{"formula": "bare Mo(110) versus amorphous SiO2 with 4.1 OH per nm²", "case": "initial uptake of bis(ethylbenzene)molybdenum after the inhibitor 3-hexyne (100 Pa; a layer with a one-molecule gap in each cell wherever it stays), precursor at 10 Pa", "xc": "transition-state theory on optB88-vdW//r2SCAN+rVV10 (no better than guessing on published processes)", "remark": "r2SCAN+rVV10 missed its lab check on sticking probabilities; first steps on ideal surfaces, not a film's selectivity; one patch of a glass that a learned potential made; the limits are for a further step that takes 1 s or no time; the slab has a lower form; this approach missed its lab check on selectivity; uptake on Mo(110) is rough; uptake on SiO2 is rough", "lower limit of log10 of the uptake rate on Mo(110) over that on SiO2 (150 °C)": -2.0, "lower limit of log10 of the uptake rate on Mo(110) over that on SiO2 (250 °C)": -0.8, "lower limit of log10 of the uptake rate on Mo(110) over that on SiO2 (350 °C)": -0.7, "upper limit of log10 of the uptake rate on Mo(110) over that on SiO2 (150 °C)": 1.2, "upper limit of log10 of the uptake rate on Mo(110) over that on SiO2 (250 °C)": 3.5, "upper limit of log10 of the uptake rate on Mo(110) over that on SiO2 (350 °C)": 5.2}